Computed values

crystal & case & method & remark & ¹¹⁵In NQCC (C_Q) [MHz] \\
\hline
amorphous InGaZnO4 (a-InGaZnO4) & In atom (bonded to 5 O; 3.89 Å from the defect) at interstitial H (charge -1; as a hydroxyl; nearest metals Ga at 2.4 Å, Zn at 2.6 Å, In at 2.8 Å, Ga at 3.1 Å and Zn at 3.3 Å) & LAK on r2SCAN geometries & such values missed their lab check, which had only other elements; a learned potential made the glass; metals trap two of the electrons, and in HSE06 such forms are almost never as stable as charge +1; includes a lasting rearrangement of the glass & -216 \\